Within vdW-DF2, Ga2AlInAs3Sb (Cm, no. 8) ((100)-plane biaxial strain: +2%, cell clamped out of plane) is found to have a total energy per atom referenced to zero strain of 7.139 meV per atom and a half-trace of the in-plane stress tensor (compression negative) of 1.924 GPa.
Within DFT-PBEsol, ZrGe4SiN8 (R3m) is found to have a single-crystal elastic constant C13 of 114.6 GPa, a single-crystal elastic constant C33 of 387.6 GPa, a single-crystal elastic constant C44 of 126.3 GPa, a Poisson's ratio (Voigt–Reuss–Hill average) of 0.248, a longitudinal sound speed in the polycrystalline material of 8.107 km/s and a polycrystalline transverse sound velocity of 4.695 km/s.